Task: estimate the r2SCAN+SOC result for a neutral Ag vacancy in Mg2LaAg in F-43m (64-atom cell).
Answer: DOS near EF (about ±0.4 eV) 0.615 states/eV per atom

Q: What does rMS-RPBEl give for a (0001)-oriented rhombohedral In2Au2Ni3 surface in R-3m, no. 166 (20.0 Å slab)?
A: The work function φ is 4.47 eV.

Q: What does rMGGAC give for AgIBr2 in C2/m (remark: doubtful)?
A: The hole effective mass mh* harmonically averaged over directions is 0.924 m_e.

Q: What does r2SCAN give for a (11-20)-oriented trigonal Au2CaBaAs2 surface in P-3m1, no. 164 (4.5 Å slab)?
A: The valence band maximum below the vacuum level is 3.65 eV.

Q: What does HSE06+D3(BJ) give for an atomically thin sheet of rhombohedral HfTeHI in R3m, no. 160 (2-layer) (remark: doubtful)?
A: The E_vac − E_CBM is 2.15 eV.

Task: estimate the optB88-vdW result for the (001) surface of Ca2W2N5 in C2/m (11.4 Å film).
Answer: work function φ 3.08 eV

Q: What does HISS give for a (100)-oriented orthorhombic InBiSe3 surface in Pnma, no. 62 (9.8 Å slab)?
A: The theoretical minimum direct band gap is 1.775 eV.

Q: What does GAM give for a (100)-oriented orthorhombic Ni3Rh surface in Pmmn, no. 59 (8.2 Å slab) (remark: doubtful: it includes the strain energy of another functional's geometry)?
A: The surface energy σ is 1.81 J m⁻².